Bi5SbSeTe8, free-standing 2D crystal, +2% in-plane biaxial strain
functional: PBE
electron affinity: 4.8 eV